First-principles data

Within r2SCAN on HSE06 geometries, a defect pair of fluorine at an interstitial site and phosphorus at the silicon position (Fᵢ–P_Si) in 4H-SiC (4H polytype, charge +1, spin 1/2, on the quasi-cubic site of Si, about C1 symmetry, nucleus: Si with 4 C at 1.83 to 1.88 Å, 1.83 Å from the atom with the most spin) (remark: this charge is never the stable one) is found to have a net spin on the atom (in its Voronoi cell) of 0.009 electrons.
Within harmonic transition-state theory on r2SCAN+rVV10//rev-vdW-DF2, the SiH₄* → SiH₃* + H* elementary reaction on Si-terminated PtSi ((011) facet, axes b < a < c) with an F precoverage of 10.1 per nm² (cell cross-section 1.58 nm^2) (remark: the same calculation in rev-vdW-DF2 missed its lab check on clean surfaces' barriers; the layer has a lower arrangement that the search missed; the surface itself rearranges; counts from the reactant's rearranged layer; the top may be too high, as its layer is in a higher form than the reactant's; may include a further rebuilding of the surface; the barrier may be too low, as DFT didn't follow the whole path) is found to have a log10 of the reaction probability per collision from the gas (300 °C, if the layer doesn't block it) of -9.3.